First-principles data

compound & symmetry & method & bulk modulus B [GPa] \\
\hline
intermetallic Y$_3$Mg$_2$Sn & P$\bar{3}$m1 & DFT-r2SCAN & 53 \\